First-principles data

| crystal | space group | system | functional | formation enthalpy [eV/atom] | measured |
|---|---|---|---|---|---|
| Ba3Ti2Tc2O11 | Cmm2 | - | r2SCAN+U | -2.86 | - |
| BaMg2Cu2 | I4/mmm | - | DFT-PBE | -0.06 | - |
| Li2AgCuF6 | R-3 | - | DFT-r2SCAN | -2.19 | - |
| Ba2Ni3Te2O12 | R3 | - | r2SCAN+U | -1.70 | - |
| Li4Pt2PbSi | I-42d | - | DFT-r2SCAN | -0.63 | - |
| KDyS2 | R-3m | - | vdW-DF3-opt2 | -2.01 | - |
| FrTaCl6 | C2/c | - | rev-vdW-DF2 | -1.75 | - |
| BeClF | Pna21 | - | r2SCANh | -2.57 | - |
| TiMnSi | P-62m | spin-unpolarized | DFT-r2SCAN | -0.60 | - |
| VOs2 | Pnma | - | DFT-r2SCAN | -0.13 | - |
| Li3Sc2Al2B2 | P-6m2 | - | DFT-PBE | -0.33 | - |
| Rb2LiCuCl6 | P-3m1 | - | r2SCAN+rVV10 | -1.64 | - |
| TlAlTe2 | Immm | - | r2SCAN+rVV10 | -0.47 | - |
| WAsOF7 | P1 | - | r2SCAN+D4 | -2.58 | - |
| CrFeP2 | Pmn21 | - | DFT-r2SCAN | -0.46 | - |
| orthorhombic Li2NiO2 | - | - | DFT-r2SCAN | -1.68 | - |
| FeS2O6F2 | C2 | - | B3LYP | -1.55 | - |
| RbBiHgF6 | P-6 | - | DFT-r2SCAN | -2.38 | - |
| BaSiF6 | R-3m | - | DFT-r2SCAN | -3.84 | formation enthalpy -2894 kJ/mol (298 K) |
| K2TaO3(OH) | Cm | - | DFT-r2SCAN | -2.36 | - |
| SrCr2O4 | P21/m | - | r2SCAN+U | -2.66 | - |
| La2PtSi3 | C2221 | - | DFT-r2SCAN | -1.07 | - |
| TaHS2 | P63/mmc | - | r2SCAN+D3 | -1.01 | - |
| Ti6OsAs | Pm-3 | - | DFT-PBE | -0.42 | - |